Simulation summary

Calculations on YZrP [I4/mmm, #139] with r2SCAN yield an Y-site V_zz of -3.75 ×10²¹ V/m², an asymmetry parameter η of the Y EFG tensor of 0.00, a Zr-site V_zz of -3.88 ×10²¹ V/m², an asymmetry parameter η of the Zr EFG tensor of 0.81, a magnitude of the Zr quadrupole coupling constant of 16.5 MHz and a frequency of the uppermost Zr NQR line of 4.51 MHz.
Calculations on Cu₆Hg₃As₄S₁₂ [R3, #146] with r2SCAN yield a Hg-site V_zz of 7.05 ×10²¹ V/m², an asymmetry parameter η of the Hg EFG tensor of 0.59, a magnitude of the Hg quadrupole coupling constant of 66.0 MHz and a frequency of the uppermost Hg NQR line of 34.8 MHz.
Calculations on CrFeIr [P6̄m2, #187] with r2SCAN yield an Ir-site V_zz of -19.1 ×10²¹ V/m², an asymmetry parameter η of the Ir EFG tensor of 0.00, a magnitude of the Ir quadrupole coupling constant of 376 MHz and a frequency of the uppermost Ir NQR line of 188 MHz.
Calculations on Na₅AuSe₁₂ [P2₁, #4] with r²SCAN+rVV10 yield an Au-site V_zz of 21.7 ×10²¹ V/m², an asymmetry parameter η of the Au EFG tensor of 0.09, a magnitude of the Au quadrupole coupling constant of 287 MHz and a frequency of the uppermost Au NQR line of 144 MHz.
Calculations on La2AuZn16 [R3m] with r2SCAN yield an Au-site V_zz of -4.90 ×10²¹ V/m², an asymmetry parameter η of the Au EFG tensor of 0.00, a magnitude of the Au quadrupole coupling constant of 64.8 MHz and a frequency of the uppermost Au NQR line of 32.4 MHz.
Calculations on CaPt4Zn8 [I4/mmm] with r2SCAN yield a Pt-site V_zz of -19.3 ×10²¹ V/m² and an asymmetry parameter η of the Pt EFG tensor of 0.08.
Calculations on Hf₃Zr₂Pt₃ [P6₃/mcm, #193] with r2SCAN yield a Pt-site V_zz of 13.9 ×10²¹ V/m² and an asymmetry parameter η of the Pt EFG tensor of 0.00.
Calculations on Co₃Ni₂Ir₂ [C2/m, #12] with r2SCAN yield an Ir-site V_zz of -6.74 ×10²¹ V/m² and an asymmetry parameter η of the Ir EFG tensor of 0.87.
With r2SCAN, we obtain for Y₃Ir₂Au [P4/mmm, #123] an Au-site V_zz of 3.44 ×10²¹ V/m², an asymmetry parameter η of the Au EFG tensor of 0.00, a magnitude of the Au quadrupole coupling constant of 45.6 MHz and a frequency of the uppermost Au NQR line of 22.8 MHz.
With r2SCAN, we obtain for CaIr₄P₃ [P4/mmm, #123] an Ir-site V_zz of 4.67 ×10²¹ V/m² and an asymmetry parameter η of the Ir EFG tensor of 0.84.
With r2SCAN, we obtain for La9In3N2 [P-3m1] a N-site V_zz of 0.00 ×10²¹ V/m².
With r2SCAN, we obtain for Hg₃(AsO₄)Br [P2₁3, #198] a Hg-site V_zz of -26.6 ×10²¹ V/m², an asymmetry parameter η of the Hg EFG tensor of 0.45, a magnitude of the Hg quadrupole coupling constant of 249 MHz and a frequency of the uppermost Hg NQR line of 128 MHz.
Calculations on BaIrP [Cmce] with r2SCAN yield an Ir-site V_zz of 47.4 ×10²¹ V/m² and an asymmetry parameter η of the Ir EFG tensor of 0.06.
Calculations on Ba₂CuAuN [P4/mmm, #123] with r²SCAN+rVV10 yield an Au-site V_zz of -7.08 ×10²¹ V/m², an asymmetry parameter η of the Au EFG tensor of 0.00, a magnitude of the Au quadrupole coupling constant of 93.6 MHz and a frequency of the uppermost Au NQR line of 46.8 MHz.
Calculations on Pd₄PtAu₅ [P1̄, #2] with r2SCAN yield a Pt-site V_zz of 2.20 ×10²¹ V/m² and an asymmetry parameter η of the Pt EFG tensor of 0.83.
Calculations on CsK₂HgCl₅ [Immm, #71] with r²SCAN+rVV10 yield a Hg-site V_zz of 3.07 ×10²¹ V/m², an asymmetry parameter η of the Hg EFG tensor of 0.25, a magnitude of the Hg quadrupole coupling constant of 28.8 MHz and a frequency of the uppermost Hg NQR line of 14.5 MHz.
Calculations on La₈CoRhIr₂ [P2/m, #10] with r2SCAN yield an Ir-site V_zz of -18.2 ×10²¹ V/m², an asymmetry parameter η of the Ir EFG tensor of 0.60, a magnitude of the Ir quadrupole coupling constant of 360 MHz and a frequency of the uppermost Ir NQR line of 191 MHz.
With r2SCAN, we obtain for LaRu₂IrB₂ [Cmmm, #65] an Ir-site V_zz of -20.1 ×10²¹ V/m² and an asymmetry parameter η of the Ir EFG tensor of 0.01.
Calculations on CsHg₃F₉ [P6/mmm, #191] with r2SCAN yield a Hg-site V_zz of -5.88 ×10²¹ V/m² and an asymmetry parameter η of the Hg EFG tensor of 0.93.
With r2SCAN, we obtain for Y3IrGa5 [P-62m] an Ir-site V_zz of -4.91 ×10²¹ V/m², an asymmetry parameter η of the Ir EFG tensor of 0.00, a magnitude of the Ir quadrupole coupling constant of 96.9 MHz and a frequency of the uppermost Ir NQR line of 48.5 MHz.
With r2SCAN, we obtain for CaMg₂OsH₈ [P3̄m1, #164] an Os-site V_zz of 1.15 ×10²¹ V/m², an asymmetry parameter η of the Os EFG tensor of 0.00, a magnitude of the Os quadrupole coupling constant of 23.9 MHz and a frequency of the uppermost Os NQR line of 12.0 MHz.
Calculations on BaIrZn2Ge [P4/mmm] with r2SCAN yield an Ir-site V_zz of 4.90 ×10²¹ V/m² and an asymmetry parameter η of the Ir EFG tensor of 0.00.
Calculations on Na2HgPb [Cmcm] with r2SCAN yield a Hg-site V_zz of -41.9 ×10²¹ V/m² and an asymmetry parameter η of the Hg EFG tensor of 0.28.
Calculations on Ag5Au2 [C2/c] with r2SCAN yield an Au-site V_zz of 2.22 ×10²¹ V/m², an asymmetry parameter η of the Au EFG tensor of 0.53, a magnitude of the Au quadrupole coupling constant of 29.3 MHz and a frequency of the uppermost Au NQR line of 15.3 MHz.